Calculations on NbReS3Se [P3m1] with MACE-MPA-0 (machine-learned potential) (remark: doubtful: it includes the strain energy of another functional's geometry) yield an E<sub>f</sub> of -0.58 eV atom⁻¹.

With rev-vdW-DF2, we obtain for ordered W<sub>0.25</sub>Mo<sub>0.75</sub>S<sub>2</sub> [Pmm2] (under biaxial strain of +2% in the (010) plane, other dimensions fixed) a calculated E<sub>g</sub> of 0.67 eV.

Calculations on AuPt [R-3m] with DFT-LDA yield a cell volume per atom of 15.5 A^3/atom.

Calculations on ordered Ga<sub>0.5</sub>Al<sub>0.5</sub>Sb [P3m1] ([1-100] axis strained uniaxially by +1.5%) with PET-OMat-S+D3(BJ) (machine-learned potential) yield a strain energy of 1.545 meV/atom and an applied uniaxial stress (σ > 0 for tension) of 1.135 GPa.